Simulation summary

amorphous SiO2 with 4.1 OH per 100 Å² of surface, reaction O-[C5H13O2Si]* + Ru(EtCp)2 → O-Ru(EtCp)* + [C5H13O2Si]EtCp (Ru(EtCp)2 = bis(ethylcyclopentadienyl)ruthenium) at a full inhibitor layer of trimethoxy(propyl)silane (bound by Si(nPr)(OMe)3 + H* → SiC5H13O2* + CH4O; 2.8 per nm²), less one molecule per cell,, at a gas pressure of 10 Pa, in a 1.45 nm² simulation cell by transition-state theory on ωB97M-V//r2SCAN+rVV10 (remark: not checked against measurements; from a constrained structure, not a true saddle; one patch of a glass that a learned potential made; the final products' energy is unknown; the slab has a lower form; with estimated vibrations) → log10 of the net rate per site in s⁻¹, ignoring competing reactions (150 °C) -58.0, log10 of the net rate per site in s⁻¹, ignoring competing reactions (250 °C) -47.6, log10 of the net rate per site in s⁻¹, ignoring competing reactions (350 °C) -40.4
amorphous InGaZnO4, O atom (bonded to 2 In and 2 Zn; 3.29 Å from the defect) at an O vacancy (charge +2; the missing O was bonded to 1 Ga and 2 Zn; nearest metals Zn at 2.0 Å, Zn at 2.0 Å, Ga at 2.6 Å, Ga at 2.9 Å and In at 3.7 Å) by DFT-r2SCAN (remark: such values missed their lab check; a learned potential made the glass; includes a lasting rearrangement of the glass) → quadrupole coupling C_Q of ¹⁷O 3.43 MHz, field-gradient asymmetry η 0.59
α-Al2O3, S-on-O substitution, spin magnetic moments of 1 and 0 μB in charge states +3 and +2, respectively, metastable in charge state +2 by DFT-HSE06 (remark: it has rearranged away from the named sites; one charge is never the lowest (negative U); one vibration describes it poorly; such barriers missed their lab check, and real ones can be far lower) → Marcus capture barrier (electron capture at charge +3) 1.71 eV, classical capture barrier from the configuration-coordinate curves (hole capture at charge +2) 0.00 eV, Marcus capture barrier (hole capture at charge +2) 0.02 eV
H-covered 4H-SiC(0001), neutral N atom on C's site, 0.98 nm² supercell by HSE06-D3(BJ)//r2SCAN+rVV10 (remark: r2SCAN+rVV10 missed its lab check) → segregation energy from the sixth atomic layer to the second atomic layer (negative if favourable) -0.07 eV, segregation energy from the sixth atomic layer to the fourth atomic layer (negative if favourable) 0.07 eV
polar orthorhombic (Pca21) HfO2 with Al on 6.25% of the cation sites and compensating vacancies on 1.56% of the O sites, clamped to the polar phase's (001) plane at 0% biaxial strain, in its own lowest orientation, one quasi-random Hf30Al2O63 cell by DFT-r2SCAN (remark: not checked against measurements) → theoretical band gap (counting any defect levels) 4.30 eV
bare Ru(0001) surface, reaction Hf(MeCp)2Me(OMe) → C14H19HfO* + H* (by C-H scission; Hf(MeCp)2Me(OMe) = methoxo(methyl)bis(methylcyclopentadienyl)hafnium) at a full inhibitor layer of acetic acid (bound by AcOH → C2H3O2* + ½ H2; 7.6 per nm²), less one molecule per cell,, at a gas pressure of 10 Pa, in a 1.57 nm² simulation cell by transition-state theory on r2SCAN+rVV10 (remark: not checked against measurements; with estimated vibrations) → Arrhenius activation energy of the reaction from the adsorbed state (250 °C) 1.68 eV, log10 of the prefactor of the reaction from the adsorbed state in s⁻¹ (250 °C) 10.5, log10 of the rate constant of the reaction from the adsorbed state in s⁻¹ (250 °C) -5.7, log10 of the reaction probability per collision (250 °C) -19.5
N at the Ir/β-Si3N4 coincidence phase boundary, (111) plane of Ir against (0001) plane of β-Si3N4, solute coverage 1 atom per 1.60 nm², 25:3 coincidence cell, 30° rotation, Si3N4 strained 3.2% and 3.2% by DFT-r2SCAN (remark: this method missed its lab check; an idealized interface, with no sites tried inside the Si3N4; includes a transfer of charge that parted faces wouldn't have) → Rice-Wang change in the work of separation per solute atom (negative if embrittling) (solute on the Si3N4 fracture surface) 1.22 eV, change in the work of separation per area (solute on the Si3N4 fracture surface) 0.12 J/m²
monoclinic HfO2 (space group P2_1/c, No. 14), Cr-on-Hf substitution, charge +1, spin 1/2, about C1 symmetry, nucleus: O with 1 Cr at 2.07 Å and 3 Hf at 2.17 to 2.29 Å, 2.07 Å from the atom with the most spin by PBEsol on HSE06 geometries → isotropic ¹⁷O hyperfine coupling a 0.17 MHz, axial ¹⁷O hyperfine coupling b (A∥ = a + 2b) 2.80 MHz, quadrupole coupling eQVzz/h of ¹⁷O -2.46 MHz, net spin on the atom (in its Voronoi cell) 0.007 electrons